Task: estimate the PBEsol on HSE06 geometries result for the V_{O}–V_{Hf} complex in baddeleyite-type HfO₂ (charge -1, spin 1/2, on the O site with 3 Hf at a mean 2.08 Å, about C1 symmetry, nucleus: O with 3 Hf at 2.04 to 2.11 Å, 2.55 Å from the atom with the most spin) (remark: this charge is never the stable one).
Answer: isotropic ¹⁷O hyperfine constant A_iso -2.31 MHz, anisotropic ¹⁷O hyperfine coupling constant b (A∥ = a + 2b) -5.22 MHz and spin-up minus spin-down electron count in the atom's Voronoi cell 0.030 electrons

Q: What does HSE06 give for the Sn_{Si}–C_{O} complex in low quartz (O₂Si) (charge -1, spin 1/2, about C1 symmetry, nucleus: O with 2 Si at 1.60 to 1.61 Å, 3.22 Å from the atom with the most spin)?
A: The isotropic ¹⁷O hyperfine constant A_iso is -4.51 MHz, the anisotropic ¹⁷O hyperfine coupling constant b (A∥ = a + 2b) is -1.02 MHz, the oxygen-17 quadrupole coupling constant (QCC) is -5.43 MHz, the quadrupole asymmetry parameter is 0.20, the spin-up minus spin-down electron count in the atom's Voronoi cell is 0.010 electrons and the s-orbital spin population in the atom's PAW sphere is 0.001 electrons.